Simulation summary

Formula & Symmetry & System & Method & Remark & Result \\
\hline
clean Ni(111) surface & - & etch step CH3F(g) → CH3 (on 3 Ni) + F (on 3 Ni) (CH3F breaking its C-F bond), surface unit cell of 0.83 nm² & RPBE//r²SCAN+rVV10 & not checked against measurements & reactant adsorption energy before reaction (negative means binding) 0.25 eV; reaction energy from the separated reactants to the product -0.16 eV \\
tetragonal hafnia & - & Ag replacing Hf (AgHf) & r²SCAN with HSE06 band edges & - & zero-phonon line (ZPL) for electron capture at q = -2 3.93 eV; Franck–Condon shift for electron capture at charge -2 1.31 eV; mean phonon energy ħω for electron capture at q = -2 52 meV; lower-bound Huang-Rhys factor for capture of an electron by the defect with charge -2 25.1; classical CC-diagram barrier to nonradiative electron trapping by a defect of charge -2 1.31 eV; free-to-bound emission linewidth at 300 K (electron capture in charge state -2) 0.70 eV \\
IGZO (InGaZnO4) & P2/m, no. 10 & vacancy-Sn pair (VZn–SnGa), cation-ordered cell, M = 1 μB at charge +2, M = 0 μB at charge +1 & DD-r²SCAN + one-dimensional multiphonon theory with HSE06 coupling & one charge is never the lowest (negative U); other routes probably dominate; such values missed their lab check badly, and real capture can be far faster & direct MPE electron capture cross section at 300 K (initial charge +2) 1.6e-15 cm² \\
amorphous In-Zn-O with In:Zn = 1:2 & - & In atom (with a share of the trapped electrons; neighbours O at 2.08, 2.08, 2.32 and 2.36 Å; nearest metal In at 2.91 Å; 3.43 Å from the defect) at interstitial H (charge -1; as a hydroxyl; nearest metals Zn at 2.5 Å, Zn at 2.6 Å, Zn at 2.7 Å, Zn at 2.8 Å and Zn at 2.9 Å) & r²SCAN ΔSCF & not checked against measurements; a learned potential made the glass; it may ionize in a larger cell; metals trap two of the electrons, and in HSE06 such forms are almost never as stable as charge +1; includes a lasting rearrangement of the glass; without the cell's charged background, about 0.2 eV higher per unit of positive charge & In 3d core-level binding energy shift relative to the In average in the defect-free film -0.39 eV \\
stibnite antimony sulfide & Pnma, no. 62 & Na replacing Sb (NaSb), 4c site, 6 sulfur neighbours, average distance 2.84 Å, chemical potentials fixed at the pure-element values & rev-vdW-DF2 with HSE06 band edges & a lower state may be missing; not checked against measurements & formation energy with the Fermi level at midgap -1.32 eV; thermodynamically stable charge state at EF = E_VBM + Eg/2 -2 e \\
β-Si3N4(0001) with 6.0 NH2 and 6.0 NH per nm² & - & reaction N-H* + Zr(MeCp)2Me(OMe) → N-Zr(MeCp)2(OMe)* + CH4 (first ligand exchange), 1.50 nm² cell & r²SCAN+rVV10 & this method missed its lab check on barriers & E(TS) − E(adsorbed reactants) 1.59 eV; TS energy relative to isolated reactants 0.79 eV; backward activation energy from the adsorbed product complex 2.10 eV; maximum rise in energy from any state to a later one on the full reaction and desorption profile 1.59 eV \\
zinc blende Si0.5Ge0.5 & F-43m, no. 216 & vacancy-P pair (VSi–PGe), ordered-alloy cell, N↑ − N↓ equivalent to 0 μB with defect charge +1 and 1 μB with defect charge 0 & HSE & such values missed their lab check & lattice relaxation energy in charge state +1, starting from the relaxed structure of charge state 0 0.12 eV; dimensionless Huang–Rhys coupling constant S for the defect relaxing in charge state +1 from its charge 0 geometry 9.5; effective phonon energy at charge +1, +1/0 configuration coordinate 13 meV; lattice relaxation energy in charge state 0, starting from the relaxed structure of charge state +1 0.15 eV; dimensionless Huang–Rhys coupling constant S for the defect relaxing in charge state 0 from its charge +1 geometry 11; effective phonon energy at charge 0, +1/0 configuration coordinate 14 meV \\
amorphous multicomponent oxide with In, Ga and Zn cations in a mole ratio of 1:1:4 & - & O atom (neighbours Ga at 1.96 Å (which has 4 O), Zn at 1.97 Å (4 O), Zn at 2.14 Å (4 O), Zn at 2.14 Å (4 O); 1.78 Å from the defect) at an O vacancy (charge +2; the missing O was bonded to 1 Ga and 3 Zn; nearest metals Ga at 1.8 Å, Zn at 2.0 Å, Zn at 2.3 Å, Zn at 2.5 Å and Ga at 2.9 Å) & LAK ΔSCF on r²SCAN geometries & not checked against measurements; a learned potential made the glass; without the cell's charged background, about 0.2 eV higher per unit of positive charge & O 1s core-level binding energy shift relative to the O average in the defect-free film 0.65 eV \\
β-Ga2O3 & C2/m & Tc on Ga's site, charge +3, spin 1/2, on the Ga site with 4 O at a mean 1.84 Å, about Cs symmetry, nucleus: Ga with 6 O at 1.90 to 2.23 Å, 3.55 Å from the atom with the most spin, mean of 2 alike & DD-PBE0 on HSE06 geometries & the isotropic part lacks core polarization & A_iso(⁶⁹Ga) 20.1 MHz; Ga-69 dipolar hyperfine constant A_dip (A∥ = A_iso + 2A_dip) 2.13 MHz \\
amorphous HfO2 on amorphous InGaZnO4 & - & Ga atom (bonded to 4 O at 1.93 to 2.12 Å; 1.5 Å from the defect's centre; 1.8 Å into the amorphous InGaZnO4 from the interface) at an O vacancy (charge 0; 0.9 Å into the amorphous InGaZnO4 from the interface) in a stack & HSE06 ΔSCF & atoms' shifts narrowly missed their lab check; one small model of the interface & XPS binding-energy shift of Ga 2p from the same atom's defect-free value -0.50 eV \\
bare monoclinic WO3(001) & - & ordered monolayer of the carboxylic acid C7HF5O2 (R-COOH → RCOO* + H*, R = pentafluorophenyl, H* on a surface anion), 3.69 molecules per nm², 2 per cell & BEEF-vdW on rev-vdW-DF2 geometries & this kind of calculation missed its lab check; such changes were mostly too negative; protons moved, so the layer isn't quite the equation's product & Φ_coated − Φ_uncoated (step in E_vac at zero band bending) -0.96 eV \\
α-aluminum oxide & - & Zn-Ge pair (ZnAl–GeAl), charge -1, spin 1/2, about C3 symmetry, nucleus: Al with 6 O at 1.85 to 2.00 Å, 3.56 Å from the atom with the most spin, mean of 3 alike & DD-PBE0 on HSE06 geometries & this charge is never the stable one; the isotropic part lacks core polarization & a_iso(²⁷Al) 3.05 MHz; ²⁷Al dipolar hyperfine coupling b (A∥ = a_iso + 2b) 0.70 MHz \\
amorphous In-Ga-O with In:Ga = 1:2 & - & O atom (bonded to 2 In and 1 Ga; to 3 In and 1 Ga without the defect; 2.45 Å from the defect) at an O vacancy holding one H (charge +1; as H on metal; the missing O was bonded to 2 In and 2 Ga; nearest metals Ga at 1.9 Å, In at 2.1 Å, In at 2.3 Å, Ga at 2.5 Å and Ga at 3.7 Å) & HSE06 on r²SCAN geometries & such values missed their lab check; a learned potential made the glass; the structure isn't a minimum in HSE06 & ¹⁷O C_Q 4.28 MHz \\
amorphous In-Zn-O with In:Zn = 1:5 & - & Zn atom (bonded to 5 O at 2.02 to 2.29 Å), defect-free, melt-quenched sample 3 & r²SCAN with semicore states & such values missed their lab check; a learned potential made the glass & ⁶⁷Zn NMR quadrupolar coupling parameter C_Q 11.2 MHz \\
amorphous In-Zn-O with In:Zn = 5:1 & - & O atom (bonded to 3 In and 1 Zn; 2.93 Å from the defect) at an O vacancy (charge 0; the missing O was bonded to 4 In; nearest metals In at 1.9 Å, In at 1.9 Å, In at 2.3 Å, In at 2.4 Å and In at 3.8 Å) & r²SCAN & such values missed their lab check; a learned potential made the glass; it may ionize in a larger cell & ¹⁷O C_Q 2.64 MHz; η (EFG) 0.75 \\
cadmium telluride (CdTe) & - & Sn replacing Cd (SnCd), charge +2, atom: Cd with 4 Te at 2.81 to 2.96 Å, 4.7 Å from the defect & HSE06 ΔSCF on r²SCAN geometries & such values missed their lab check, which had only other elements & ΔEB(Cd 3d) relative to the perfect crystal 0.59 eV \\